Simulation summary

transition-state theory on rev-vdW-DF2//r2SCAN+rVV10 gives C6H6 adsorbed on amorphous SiO2 with 4.1 OH/nm² (simulation cell cross-section 1.45 nm²) (remark: not checked against measurements; one patch of a glass that a learned potential made; the slab has a lower form) an Arrhenius activation energy for molecular desorption (250 °C) of 0.51 eV, a log10(k_des/s⁻¹) for molecular desorption at 150 °C of 9.0, a log10(k_des/s⁻¹) for molecular desorption at 250 °C of 10.2, a log10(k_des/s⁻¹) for molecular desorption at 350 °C of 11.0 and a log10(k_des/s⁻¹) for molecular desorption at 450 °C of 11.5.
transition-state theory on optB88-vdW//r2SCAN+rVV10 predicts that dicarbonyl(methylcyclopentadienyl)(nitrosyl)molybdenum adsorbed on a full inhibitor layer of acetic acid (bound by AcOH + OH* → C2H3O2* + H2O; 5.4 per nm²), less one molecule per cell, on amorphous Al2O3 with 7.2 OH per nm² (1.11 nm² cell) (remark: not checked against measurements; one patch of a glass that a learned potential made; the reference layer relaxed to a lower form; the slab has a lower form; with estimated vibrations) has an Arrhenius activation energy for molecular desorption (250 °C) of 1.03 eV, a log10(k_des/s⁻¹) for molecular desorption at 150 °C of 5.6, a log10(k_des/s⁻¹) for molecular desorption at 250 °C of 8.0 and a log10(k_des/s⁻¹) for molecular desorption at 350 °C of 9.5.
transition-state theory on rev-vdW-DF2//r2SCAN+rVV10 predicts that (cyclopentadienyl)tris(dimethylamido)zirconium adsorbed on a full inhibitor layer of aniline (bound by aniline → C6H6N* + ½ H2; 2.0 per nm²), less one molecule per cell, on clean tungsten (110) surface (simulation cell cross-section 1.48 nm²) (remark: not checked against measurements; with estimated vibrations) has an Arrhenius activation energy for molecular desorption (250 °C) of 1.32 eV, a log10(k_des/s⁻¹) for molecular desorption at 150 °C of 8.4 and a log10(k_des/s⁻¹) for molecular desorption at 250 °C of 11.4.
transition-state theory on ωB97M-V//r2SCAN+rVV10 predicts that HfI4 adsorbed on amorphous Si3N4, surface groups: 4.3 NH2/nm² + 4.3 NH/nm² (simulation cell cross-section 1.16 nm²) (remark: not checked against measurements; includes a surface proton's move; one patch of a glass that a learned potential made; the slab has a lower form) has an Arrhenius activation energy for molecular desorption (250 °C) of 2.41 eV, a log10(k_des/s⁻¹) for molecular desorption at 150 °C of -10.3, a log10(k_des/s⁻¹) for molecular desorption at 250 °C of -4.8, a log10(k_des/s⁻¹) for molecular desorption at 350 °C of -1.1 and a log10(k_des/s⁻¹) for molecular desorption at 450 °C of 1.6.
transition-state theory on r2SCAN+rVV10 gives bis(ethylcyclopentadienyl)ruthenium adsorbed on a full inhibitor layer of CF3COOH (bound by CF3COOH → C2O2F3* + ½ H2; 6.3 per nm²), less one molecule per cell, on clean ruthenium (0001) surface (simulation cell cross-section 1.57 nm²) (remark: not checked against measurements; the inhibitors move aside, over an unknown barrier; with estimated vibrations) an Arrhenius activation energy for molecular desorption (250 °C) of 0.83 eV, a log10 of the prefactor of molecular desorption in s⁻¹ at 250 °C of 18.2, a log10(k_des/s⁻¹) for molecular desorption at 150 °C of 8.3, a log10(k_des/s⁻¹) for molecular desorption at 250 °C of 10.2 and a log10(k_des/s⁻¹) for molecular desorption at 350 °C of 11.5.